Calculated properties

| Crystal | Space group | Theory | Computed electronic band gap [eV] |
|---|---|---|---|
| CaAm2(BO3)2 | C2/m | r²SCAN | 0.00 |
| Ba3N3W | No. 176 | HSE06 | 0.00 |
| krausite (KFe(SO4)2·H2O) | - | HSE06 | 3.65 |
| Al2Ba3Bi4 | No. 15 | HSE06 | 0.79 |